Crystal & Symmetry & System & Theory & Remark & Result \\
\hline
RuF4 adsorbed on Al-terminated RuAl(100) & - & - & r2SCAN+rVV10//rev-vdW-DF2 & the same calculation in rev-vdW-DF2 missed its lab check & E$_{ads}$ (negative if bound) -8.49 eV; formation energy w.r.t. Ru(s) + HF(g) + H$_2$(g) -4.92 eV \\
the gas-phase dissociation WOCl4(PMe3) → WOCl3(PMe3) + Cl & - & - & B2GP-PLYP-D3(BJ)//ωB97X-D3(BJ) & not checked against measurements & bond dissociation energy at 0 K 2.39 eV \\
La in place of Hf paired with a vacancy of O at the 180° domain wall on (100) in polar orthorhombic (Pca21) HfO2 & - & with the tetragonal pattern kept and the polar layers in register, charge +1, defect at (0.5, 0, 0.5) and (0.25, -0.25, 0.25) of the non-polar parent's cell, 3-fold O site, one defect per 51 Å² of wall & PBEsol on r2SCAN+rVV10 geometries & not checked against measurements; the defect changes its form as the wall passes; uncorrected for its images' field, which can attract the wall & energy difference between the two domains (absolute value) 0.790 eV \\
CHC* dissociation into CH* and C* on the Al-terminated Al$_3$Ti(110) surface & - & - & rev-vdW-DF2 & the saddle has no imaginary mode on a rigid slab & C···C distance in the TS, breaking bond 2.23 Å; q$_{Bader}$(ads) at the TS -3.52 e; zero-point energy correction to the forward activation energy -0.04 eV \\
the gas-phase reaction Fe(C6H6)(C4H6) → Fe(C4H6) + C6H6 & - & C4H6: butadiene & a collision-limit estimate on r2SCAN-D4//PBE0-D3(BJ) & not checked against measurements & log10 of the upper limit to the high-pressure-limit rate constant (s⁻¹) at 200 °C -4.9; log10 of the upper limit to the high-pressure-limit rate constant (s⁻¹) at 300 °C -0.5; log10 of the upper limit to the high-pressure-limit rate constant (s⁻¹) at 400 °C 2.6 \\
6-atom Ru nanocluster on ML h-BN & - & unreacted with the surface & HSE06+D3(BJ)//r2SCAN+rVV10 & the same calculation in r2SCAN+rVV10 missed its lab check; the program warned about an electronic state & energy of the heaped or upright form less the flat-lying form -3.28 eV \\
OH-terminated MgO(111) with a bridging OH density of 13.1 nm⁻² & - & N atom (in C6H18HfN3; bonded to 2 C and Hf; accepting an H bond from O; one of 3 alike) of the adsorbed product of the step O-H* + Hf(NMe2)4 → O-Hf(NMe2)3* + HNMe2, coverage 1.09 per nm² & PBEsol ΔSCF on r2SCAN+rVV10 geometries & not checked against measurements; the product may have lower forms & N 1s XPS peak shift in binding energy, with N bonded to 2 C and one Hf in vapor-phase Hf(NMe2)4 set to zero -2.64 eV \\
monoclinic ZrO2 & P21/c & Ti on Zr's site, charge -2, spin 1, about C1 symmetry, nucleus: O with 2 Zr at 1.98 to 2.08 Å and 1 Ti at 2.15 Å, 2.15 Å from the atom with the most spin & DFT-HSE06 & - & isotropic hyperfine interaction with the oxygen-17 nucleus 1.35 MHz; ¹⁷O dipolar hyperfine coupling T (A∥ = a$_{iso}$ + 2T) -0.48 MHz; ¹⁷O nuclear quadrupole coupling e²Qq/h 0.37 MHz; EFG asymmetry parameter η 0.82; ∫(ρ↑ − ρ↓) dV over the atom's Voronoi cell 0.019 electrons; N$_p$↑ − N$_p$↓ in the atom's PAW sphere -0.006 electrons \\
CoCl$_2$ surface with (10$\bar{1}$4) orientation & - & reaction Co* + TMEDA(g) → Co(TMEDA)* (TMEDA = tetramethylethylenediamine) at a top Co atom (originally bonded to 5 Cl), 1.49 nm² cell & ωB97M-V//r2SCAN+rVV10 & not checked against measurements & energy change on ligand uptake -1.84 eV \\
stack of amorphous HfO2 and amorphous SiO2 between TiN(001) electrodes with 1.7 more O per nm² & - & interface 1 (with the amorphous HfO2) & LAK & one small model of the interface; the same calculation in HSE06 failed its lab check & conduction band offset between the metal Fermi level and the oxide, E$_{CBM}$ − E$_F$ 1.10 eV \\
Langmuir–Hinshelwood step ZnCl(a) + H(a) → Zn(a) + HCl(a) on the (111) face of Rh & - & - & RPBE//rev-vdW-DF2 & no saddle, and the path may rise further & forward barrier on the proposed reaction coordinate, measured from the reactants adsorbed apart from each other 1.58 eV \\
gas-phase reaction SiCl2(C2H4) → SiCl2 + C2H4 & - & - & a collision-limit estimate on CCSD(T)//PBE0-D3(BJ) & not checked against measurements & log10 of the upper limit to the high-pressure-limit rate constant (s⁻¹) at 200 °C 8.4; log10 of the upper limit to the high-pressure-limit rate constant (s⁻¹) at 300 °C 10.2; log10 of the upper limit to the high-pressure-limit rate constant (s⁻¹) at 400 °C 11.3 \\